KBiHf2O6 (space group Pmm2), +3% uniaxial strain along [010], other dimensions held by PW91 -> calculated bandgap 3.2 eV
SnHfPb2O6 (space group P4/mmm), at a pressure of 5 GPa by LDA -> calculated bandgap 2.4 eV
Pb2NiWO6 (space group Fm-3m) by PBEsol -> ΔE_f -1.5 eV atom⁻¹
AlScLa2O6 (space group P-6m2) by r²SCAN -> directionally averaged hole effective mass (harmonic mean) 2.276 m₀